{"formula": "CsLiPuS3", "sg": "P21/m", "xc": "HSE06", "calculated bandgap [eV]": 1.77}
{"formula": "trigonal NiSnTeO6", "sg": "P-31c, trigonal", "xc": "r2SCAN+U shifted to the HSE06 gap", "static index of refraction (electronic only)": 1.96, "high-frequency relative permittivity": 3.82, "n(589 nm)": 1.99, "long-wavelength refractive-index anisotropy": 0.070, "birefringence at 589 nm": 0.068, "reciprocal dispersive power": 35}
{"formula": "monoclinic WP4O12", "sg": "C2/c, monoclinic", "xc": "r2SCAN+U", "Pugh's ratio B/G": 1.63, "P-wave velocity VP [km s⁻¹]": 5.25, "shear sound velocity [km s⁻¹]": 3.05, "Debye sound velocity vD [km s⁻¹]": 3.38, "Debye temperature [K]": 421, "minimum lattice thermal conductivity [W/m·K]": 1.1}
{"formula": "monoclinic Sr(N3)Cl", "sg": "P2_1/m, monoclinic", "xc": "r²SCAN", "m*_DOS (electrons) [m_0]": 1.2, "electron effective density of states (Nc) at 300 K [cm^-3]": 3.4e+19, "energy separation to the next conduction band [eV]": 0.20, "mh [m_0]": 8.3, "valence band DOS mass [m_0]": 13, "effective density of states for holes at T = 300 K [cm^-3]": 1.1e+21}
{"formula": "Na3Cd2HfO6", "sg": "C2/m", "xc": "r²SCAN", "Hf–O nearest-neighbor distance [Å]": 2.10, "Cd–O nearest-neighbor distance [Å]": 2.27, "Na–O nearest-neighbor distance [Å]": 2.36}
{"formula": "orthorhombic ScMg3Pt3", "sg": "Cmmm, orthorhombic", "xc": "r²SCAN", "interband part of Im ε(ω) at a photon energy of 0.5 eV": 73, "interband part of Im ε(ω) at a photon energy of 0.75 eV": 48, "interband part of Im ε(ω) at a photon energy of 1 eV": 35, "interband part of Im ε(ω) at a photon energy of 1.25 eV": 28, "interband part of Im ε(ω) at a photon energy of 1.5 eV": 22, "interband part of Im ε(ω) at a photon energy of 2 eV": 12}
{"formula": "monoclinic Ni2Co(PO4)2", "sg": "P2_1, monoclinic", "xc": "r2SCAN+U", "m*_DOS (electrons) [m_0]": 24, "electron effective density of states (Nc) at 300 K [cm^-3]": 2.9e+21, "ΔE to next CB (same spin) [eV]": 0.02, "mh [m_0]": 16, "valence band DOS mass [m_0]": 14, "effective density of states for holes at T = 300 K [cm^-3]": 1.3e+21}
{"formula": "RaZn2O3", "sg": "I4/mmm", "xc": "r²SCAN", "formation energy relative to the convex hull [meV per atom]": 44, "E_coh [eV atom⁻¹]": 4.10, "density [g/cm3]": 8.09, "DFT+SOC formation energy [eV atom⁻¹]": -1.941}
{"formula": "tetragonal Pd7Zn", "sg": "I4/mmm, tetragonal", "xc": "r²SCAN", "interband part of Im ε(ω) at a photon energy of 3 eV": 10, "interband part of Im ε(ω) at a photon energy of 5 eV": 5.1}
{"formula": "cubic Cu6MgO8", "sg": "Fm-3m, cubic", "xc": "r²SCAN", "average Bader volume of Cu [Å^3]": 13.5, "average Bader volume of Mg [Å^3]": 4.7, "average Bader volume of O [Å^3]": 11.6}
{"formula": "C18H32MnN2O8P2", "sg": "P-1", "xc": "r2SCAN+rVV10 shifted to the HSE06 gap", "static index of refraction (electronic only)": 1.64, "high-frequency relative permittivity": 2.70, "n(589 nm)": 1.68, "long-wavelength refractive-index anisotropy": 0.199, "birefringence at 589 nm": 0.247, "absorption threshold for vertical transitions at α = 1 μm⁻¹ [eV]": 2.43}
{"formula": "tetragonal Rh2MnSb", "sg": "I4/mmm, tetragonal", "xc": "r²SCAN", "ρλ product along the least favorable axis [×10⁻¹⁶ Ω m²]": 23.8, "spin polarization of the current [%]": 29}
{"formula": "cubic RhPt7", "sg": "Fm-3m, cubic", "xc": "r²SCAN", "B0 [GPa]": 256}
{"formula": "monoclinic LiZr5P6", "sg": "C2/m, monoclinic", "xc": "r²SCAN", "per-atom electron population of the occupied Zr(4d) states": 3.0, "per-atom electron population of the occupied P(3p) states": 3.9, "occupied P 3p band centre relative to EF [eV]": -3.53}
{"formula": "triclinic C20H22AuF6N2O6Sb", "sg": "P-1, triclinic", "xc": "r2SCAN+rVV10", "average Bader volume of N [Å^3]": 17.6, "average Bader volume of H [Å^3]": 6.1, "average Bader volume of Au [Å^3]": 26.3, "average Bader volume of Sb [Å^3]": 8.2, "average Bader volume of C [Å^3]": 9.4, "average Bader volume of O [Å^3]": 14.5}
{"formula": "tetragonal LaTiPt2Al", "sg": "I-4m2, tetragonal", "xc": "r²SCAN", "interband part of Im ε(ω) at a photon energy of 3 eV": 9.9, "interband part of Im ε(ω) at a photon energy of 5 eV": 9.9}